PBEsol predicts that C1 Mo1 S1 [Cmc2₁] has a density of states within about 0.4 eV of the Fermi level of 0.222 states/eV per atom.
r2SCAN predicts that a Nb_Hf center in C5 Hf1 W1 Zr3 [R3m] (1 of 4 replaced) (remark: doubtful: the cells may differ in a second way, such as a distortion that only some of them made, so their differences needn't come from the stated change) has a density of states within about 0.4 eV of the Fermi level of 0.194 states/eV per atom.
r2SCAN+SOC predicts that VNbCSn [P-3m1] has a density of states within about 0.4 eV of the Fermi level of 0.589 states/eV per atom.
PBEsol gives B4 Co2 Ti1 [Immm] a density of states within about 0.4 eV of the Fermi level of 0.516 states/eV per atom.
rSCAN gives Al3 Mo2 V2 [R-3m] a density of states within about 0.4 eV of the Fermi level of 0.591 states/eV per atom.
PBEsol predicts that a Pb_Ga center in Ga2 Ni1 Rh3 [P4/mmm] (1 of 8 replaced) has a density of states within about 0.4 eV of the Fermi level of 0.842 states/eV per atom, a spin polarisation near the Fermi level of -31.31 %, a net spin moment of the cell of 4.939 μB and a largest spin moment on one atom of 0.742 μB.
r2SCAN predicts that Ag5AuO4 [C2/m] has a density of states within about 0.4 eV of the Fermi level of 0.512 states/eV per atom and an energy of mixing from Ag3O2 and Au3O2 in the R-3m structure of -14.06 meV/atom.
EV93 gives an Ag_Mg center (next to 8 Mg and 6 Zn) in Mg4 Zn3 [R-3] (1 of 16 replaced) a density of states within about 0.4 eV of the Fermi level of 0.292 states/eV per atom.
PBEsol gives a Sr_Ti center in MoSi2-type Ti₂Pd [I4/mmm] (1 of 18 replaced) a density of states within about 0.4 eV of the Fermi level of 0.869 states/eV per atom.
LDA predicts that La1 Si8 Zr15 [Imm2] has a density of states within about 0.4 eV of the Fermi level of 0.707 states/eV per atom.
r2SCAN+SOC gives Y2Sc2CdIn11 [Cm] (close pair) a density of states within about 0.4 eV of the Fermi level of 0.399 states/eV per atom.
PBEsol predicts that a neutral Au_Sc center in Au1 Pt1 Sc1 [I4mm] (27-site supercell) has a density of states within about 0.4 eV of the Fermi level of 0.452 states/eV per atom.
rMS-RPBEl predicts that ZrTaW4 [P63mc] has a density of states within about 0.4 eV of the Fermi level of 0.604 states/eV per atom.
rev-vdW-DF2 gives a neutral Al_Mo center (next to 12 Al) in Al10 Cu2 Mo3 W1 [Cmmm] (32-site supercell) a density of states within about 0.4 eV of the Fermi level of 0.285 states/eV per atom.
mBEEF predicts that Mo1 Nb2 Ta1 W4 [Pmmm] has a density of states within about 0.4 eV of the Fermi level of 0.515 states/eV per atom.
OFR2 predicts that a Hf_Zr center in CdI2-type ZrTe₂ (1 of 9 replaced) has a density of states within about 0.4 eV of the Fermi level of 0.282 states/eV per atom.
r2SCAN predicts that Ni substituting for Fe in FeSi [Pm-3m] (1 in 16) (remark: doubtful: the average over energy may be far from the value at the Fermi level itself, and can even change the other way) has a density of states within about 0.4 eV of the Fermi level of 0.368 states/eV per atom.
PBEsol predicts that a neutral Al_Hf center in Al3 Co1 Hf2 [P6₃/mmc] (36-site supercell) has a density of states within about 0.4 eV of the Fermi level of 0.800 states/eV per atom, a net spin moment of the cell of 0.000 μB and a largest spin moment on one atom of 0.000 μB.
mBEEF gives a Pb_Mo center in A15 Mo₃Si [Pm-3n] (1 of 24 replaced) (remark: doubtful: the average over energy may be far from the value at the Fermi level itself, and can even change the other way) a density of states within about 0.4 eV of the Fermi level of 0.519 states/eV per atom.
r2SCAN predicts that a neutral v_V center in P1 V3 [Pm-3n] (32-site supercell) (remark: doubtful: the average over energy may be far from the value at the Fermi level itself, and can even change the other way) has a density of states within about 0.4 eV of the Fermi level of 0.673 states/eV per atom.
PBEsol predicts that Si substituting for C (site 1 of 2) in Hf4NbC2N3 [Cm] (1 in 6) has a density of states within about 0.4 eV of the Fermi level of 0.297 states/eV per atom.
r2SCAN predicts that Ge3Sb2SeTe5 [Cm] (remark: doubtful) has a density of states within about 0.4 eV of the Fermi level of 0.228 states/eV per atom.
PBEsol predicts that Ca4 La1 [R-3m] has a density of states within about 0.4 eV of the Fermi level of 1.361 states/eV per atom.
GAM predicts that a Si_Al center in Al1 Ca2 O4 [I4/mmm] (1 of 5 replaced) has a density of states within about 0.4 eV of the Fermi level of 0.672 states/eV per atom.